DFT results

When monoclinic CdHgMgO₃ (Cc) is calculated with MACE-MPA-0 (machine-learned potential), the polycrystalline shear modulus in the Voigt-Reuss-Hill approximation is 24.63 GPa, the Young's modulus (Voigt–Reuss–Hill average) is 68.08 GPa, the highest Γ-point phonon frequency of the simulation cell is 497.5 cm⁻¹, the ΔH_mix relative to Hg₂MgO₃ (Cmc21) and Cd₂MgO₃ (Cmc21) is 1.728 meV/atom, the ν_VRH is 0.382 and the polycrystalline longitudinal sound velocity is 4.354 km/s. We ran HSE06 hybrid DFT on Te substituting for I (3-fold site) in RbBeI3 (C2/m) (1 in 18) and found that its a is 13.12 angstrom, its b-axis length is 10.24 angstrom, its unit-cell parameter c is 6.156 angstrom, its average distance from the dopant site to its 2 nearest neighbors is 2.432 angstrom and its relative variation of the volume per atom is -0.498 %. When the (100) surface of monoclinic Fe₇Ga₃ (C2/m) (12.7 Å slab) is calculated with r2SCAN+rVV10 (remark: doubtful: it includes the strain energy of another functional's geometry), the surface energy is 2.17 J/m2. When orthorhombic Fe₂SnPb₃ (Fmm2) is calculated with SevenNet-l3i5 (machine-learned potential), the bulk elastic modulus is 81 GPa. We ran DFT (PBEsol) on Cu substituting for Ni in MnPd6Ni (P4/mmm) (1 in 4) and found that its average DOS within approximately ±0.4 eV of the Fermi level is 1.238 states/eV per atom, its spin polarisation of the electronic states near the Fermi level is -13.74 % and its largest atomic spin magnetic moment is 3.896 μ_B. We ran DFT (PBEsol) on trigonal MgZn₅Se₄Te₂ (P31m) and found that its theoretical widest gap in the density of states around EF is 1.260 eV and its theoretical HOMO-LUMO gap is 1.260 eV. When a two-dimensional structure of hexagonal YFBr₂ (P6₃/mmc) (number of layers: 2) is calculated with DFT-LDA, the cleaving energy is 0.19 J/m2. We ran MACE-MPA-0 (machine-learned potential) on monoclinic C₈N₄H₂₄BrCl (P2₁) and found that its average volume per atom is 10.2 Å³ per atom. When a film with its surfaces parallel to the (101) planes of BaSr₂In₃ (~8 Å slab cut parallel to {310} of the cubic parent structure, with Al occupying the outermost In sites) is calculated with HSE06 hybrid DFT (remark: doubtful), the workfunction is 2.90 eV. We ran PET-OMAD-S (machine-learned potential) on orthorhombic Pd₂AgAuZn (Cmcm) and found that its bulk elastic modulus is 154 GPa. We ran DD-r2SCANH on a neutral In-on-Ga antisite (site 2 of 3) in InGa2As3 (P-4m2) (24-atom cell) and found that its theoretical widest gap in the density of states around EF is 0.843 eV and its theoretical HOMO-LUMO gap is 0.843 eV. When the (100) surface of monoclinic Fe₂Pd₈Al (C2/m) (6.6 Å slab) is calculated with DFT (PBEsol), the workfunction is 4.51 eV.